| compound | symmetry | theory | remark | E_mix (ref. Ba2TiMnSe6 and Sr2TiMnSe6, both P-3m1) [meV/atom] |
|---|---|---|---|---|
| BaMnSe6SrTi | P3m1 | GGA-PBEsol | doubtful: the cell and its end members may not have kept one structure | 1.044 |